1. Ru5Rh2Al7 (P2/m): AM05 density of electronic states g(E) within roughly 0.4 eV on either side of the Fermi level 0.617 states/eV per atom
2. NbPdSi (Pnma): HISS density of electronic states g(E) within roughly 0.4 eV on either side of the Fermi level 0.395 states/eV per atom
3. hexagonal Pd2Ge (P-62m), aluminum substitutional on palladium (Al_Pd) (4-fold site), 16.7% Al: HSE density of electronic states g(E) within roughly 0.4 eV on either side of the Fermi level 0.347 states/eV per atom
4. Pd4Cu3In2 (C2/m), neutral copper antisite on the palladium site (Cu_Pd) (next to 6 Cu, 3 In and 3 Pd), 36-atom cell: GGA-PBEsol density of electronic states g(E) within roughly 0.4 eV on either side of the Fermi level 0.354 states/eV per atom
5. In7N3P3As (Cm): r2SCAN+SOC density of electronic states g(E) within roughly 0.4 eV on either side of the Fermi level 0.035 states/eV per atom
6. Mn6Co5Ni (Immm): LDA density of electronic states g(E) within roughly 0.4 eV on either side of the Fermi level 0.894 states/eV per atom, spin polarization near the Fermi level 60.28 %, maximum site-projected spin moment 3.158 μ_B
7. ZrTaSi (P-62m): r2SCAN+SOC density of electronic states g(E) within roughly 0.4 eV on either side of the Fermi level 0.653 states/eV per atom
8. La2YSb2 (P4/mbm), neutral lanthanum-site vacancy (V_La), 30-atom cell: optB88-vdW density of electronic states g(E) within roughly 0.4 eV on either side of the Fermi level 0.861 states/eV per atom
9. TiAgAl3 (R3m), neutral titanium antisite on the aluminum site (Ti_Al) (next to 9 Al and 3 Ti), 35-atom cell: r²SCAN density of electronic states g(E) within roughly 0.4 eV on either side of the Fermi level 0.534 states/eV per atom
10. Ni5Si (P-62m), manganese substitutional on nickel (Mn_Ni) (next to 9 Ni and 3 Si), 1 in 30: HSE density of electronic states g(E) within roughly 0.4 eV on either side of the Fermi level 0.284 states/eV per atom, spin polarization near the Fermi level -9.52 %, maximum site-projected spin moment 3.783 μ_B
11. Ta2W3S9Se (R3m), neutral tungsten-site vacancy (V_W) (site 1 of 3), 45-atom cell: r2SCAN+rVV10+SOC density of electronic states g(E) within roughly 0.4 eV on either side of the Fermi level 0.355 states/eV per atom
12. cubic perovskite BaNbO3, germanium substitutional on niobium (Ge_Nb), 7.14% Ge: GGA-PBEsol density of electronic states g(E) within roughly 0.4 eV on either side of the Fermi level 0.236 states/eV per atom
13. TiCu6GeSe8 (I-4m2), neutral selenium-site vacancy (V_Se) (next to 3 Cu and 1 Ti), 32-atom cell: r²SCAN density of electronic states g(E) within roughly 0.4 eV on either side of the Fermi level 0.429 states/eV per atom
14. MoRh6Ga (P4/mmm): vdW-DF-cx density of electronic states g(E) within roughly 0.4 eV on either side of the Fermi level 0.749 states/eV per atom
15. HfZrSi2 (Amm2), arsenic substitutional on silicon (As_Si) (next to 4 Hf, 2 Si and 3 Zr), 1 in 12: optB88-vdW density of electronic states g(E) within roughly 0.4 eV on either side of the Fermi level 0.371 states/eV per atom
16. Mg2WRh3 (P4/mmm), neutral tungsten antisite on the magnesium site (W_Mg), 24-atom cell: optB86b-vdW density of electronic states g(E) within roughly 0.4 eV on either side of the Fermi level 0.534 states/eV per atom